{"compound": "Ti4GeSi7", "space_group": "C2", "system": "-3.6% uniaxial strain along [010], other dimensions held", "method": "PBEsol", "N(E) within ~0.4 eV of EF [states/eV per atom]": 0.349, "strain-induced change in total energy [meV per atom]": 20.97, "stress along the uniaxial loading direction (positive for tension) [GPa]": -13.85}
{"compound": "Zr2CN", "space_group": "P3m1", "method": "PBEsol", "N(E) within ~0.4 eV of EF [states/eV per atom]": 0.245, "energy relative to the ordered P-3m1 structure [meV per atom]": -15.41}
{"compound": "Zr4Co7Ge6", "space_group": "Im-3m", "system": "+1% uniaxial strain along [001]", "method": "revPBE", "N(E) within ~0.4 eV of EF [states/eV per atom]": 0.556, "strain-induced change in total energy [meV per atom]": 0.946, "stress along the uniaxial loading direction (positive for tension) [GPa]": 2.062}
{"compound": "NbTi3O8", "space_group": "P2/m", "system": "-1% biaxial strain in the (010) plane", "method": "rSCAN", "remark": "doubtful", "N(E) within ~0.4 eV of EF [states/eV per atom]": 0.333}